LaInO₃ (lanthanum indium oxide) (space group P6₃/mmc), (10-10) slab, InO₂ termination above La₂O₂; DFT-r2SCAN; filled surface states above valence top 0.34 eV; tensile surface stress averaged over directions 1.1 N/m